Calculated properties

| Compound | Symmetry | Case | Method | Result |
|---|---|---|---|---|
| In2Al4NP5 | Cm | ε_[100] = +1.5%, uniaxial | GGA-PBEsol | strain energy per atom 1.665 meV/atom; tension-positive uniaxial stress 1.778 GPa |
| cubic silver oxide | - | ε_[110] = +1.6%, uniaxial | PET-OMat-S (machine-learned potential) | strain energy per atom -0.433 meV/atom; tension-positive uniaxial stress -0.131 GPa |
| titanium molybdenum carbide (TiMoC) | P3m1 | -1.2% (10-10) biaxial strain | PET-OMat-S (machine-learned potential) | strain energy per atom 4.285 meV/atom; avg. in-plane stress (+ = tension) -4.617 GPa |
| P-copper tungsten sulfide | - | -3% (001) biaxial strain | rev-vdW-DF2 | strain energy per atom 15.99 meV/atom; avg. in-plane stress (+ = tension) -4.019 GPa |
| zinc iron hafnium oxide (ZnFe2HfO6) | R3 | under +1.5% shear between [0001] and [11-20] | PET-OMat-S (machine-learned potential) | strain energy per atom 0.452 meV/atom; τ 0.868 GPa |
| Sc4AlN5 | Immm | +1.6% biaxial strain in the (010) plane | PET-MAD-S 1.6 (machine-learned potential) | strain energy per atom 7.722 meV/atom; avg. in-plane stress (+ = tension) 6.879 GPa |
| trigonal tellurium | - | -1% (0001) biaxial strain | PET-OMat-S (machine-learned potential) | strain energy per atom 0.759 meV/atom; avg. in-plane stress (+ = tension) -0.324 GPa |
| HfSSe | P2/m | +3% (100) biaxial strain | DFT-LDA | strain energy per atom 17.45 meV/atom; avg. in-plane stress (+ = tension) 4.355 GPa |
| WMoS2Se2 | Cm | +1% biaxial strain in the (100) plane, other dimensions held | DFT-LDA | strain energy per atom 3.086 meV/atom; avg. in-plane stress (+ = tension) 2.601 GPa |
| GeSi7 | Pm | under +1.5% shear between [010] and [100] | GGA-PBEsol | strain energy per atom 0.665 meV/atom; τ 0.696 GPa |
| cadmium telluride | P6_422 | +2% uniaxial deformation along [0001], cell otherwise fixed | Stillinger-Weber (force field) | strain energy per atom 1.699 meV/atom; tension-positive uniaxial stress 0.870 GPa |
| hexagonal diamond Si | P63/mmc | -2.25% biaxial strain in the (0001) plane, other dimensions held | GGA-PBEsol | strain energy per atom 16.09 meV/atom; avg. in-plane stress (+ = tension) -5.906 GPa |
| Ta2TiVC4 | P2/m | +1% biaxial strain in the (010) plane | PET-OMAD-S (machine-learned potential) | strain energy per atom 3.378 meV/atom; avg. in-plane stress (+ = tension) 5.319 GPa |
| Fe2Co2PdNi3 intermetallic | Pmm2 | +1% (001) biaxial strain | EAM (force field) | strain energy per atom 0.876 meV/atom; avg. in-plane stress (+ = tension) 1.110 GPa |
| cadmium zinc sulfide (CdZnS2) | Ima2 | -4.5% (100) biaxial strain | PET-OMat-S+D3(BJ) (machine-learned potential) | strain energy per atom 28.79 meV/atom; avg. in-plane stress (+ = tension) -4.465 GPa |
| lead tin carbide (PbSn2C3) | P3m1 | ε_[0001] = -2%, uniaxial | GGA-PBEsol | strain energy per atom 5.513 meV/atom; tension-positive uniaxial stress -5.087 GPa |